Q: What does PBEsol give for orthorhombic FeNiB(010) (Ima2, no. 46) (5.0 Å film)?
A: The nearest-neighbor distance averaged over all atoms is 2.005 Å, the height difference between the highest and lowest nuclei in the film is 4.058 Å and the minimum nearest-neighbour distance is 1.957 Å.

Q: What does revTPSS give for a two-dimensional (2D) nanosheet of In6Ga2Se6TeS (remark: doubtful: it includes the strain energy of another functional's geometry)?
A: The enthalpy of mixing from the two-dimensional end members In3GaSe3S and In3GaSe3Te of the same structure type is -0.969 meV atom⁻¹.

Q: What does LDA give for the Sc_{Y} defect in rhombohedral NaYF4 (R-3m, no. 166) (1 in 4)?
A: The calculated max. energy gap near E_F is 6.113 eV and the calculated highest occupied to lowest unoccupied eigenvalue gap is 6.113 eV.

Task: estimate the PBE result for the (001) facet of chlorargyrite (AgCl) (11.2 Å film).
Answer: calculated smallest direct gap 2.223 eV
When bulk AgCl (Fm-3m) is measured, the smallest direct gap is 5.15 eV (single crystal, direct transition at zone centre).

Q: What does PBEsol give for the (11-20) surface of NiFe (R-3m) (7.4 Å film)?
A: The magnetization M is 1.64 μB per atom.

Task: estimate the PET-OMAD-S (machine-learned potential) result for trigonal In8AsP3Sb4 (P3m1, no. 156).
Answer: G_VRH 21.27 GPa, E_VRH 55.70 GPa, C11 77.20 GPa, C12 38.59 GPa, C13 27.15 GPa and C33 99.35 GPa

Task: estimate the PBE result for the N_{O} defect (site 1 of 3) in tetragonal BaSrTa2O6 (P4/mmm, no. 123) (16.7% N).
Answer: unit-cell edge length a 4.095 Å, cell parameter along the c axis 8.199 Å, ⟨d_NN⟩ (dopant site, 2-fold coordination) 2.022 Å and lattice volume change on a per-atom basis -0.009 %

Task: estimate the HSE06@PBE result for triclinic Cd6Se5Te (P1, no. 1).
Answer: calculated max. energy gap near E_F 1.081 eV and calculated highest occupied to lowest unoccupied eigenvalue gap 1.081 eV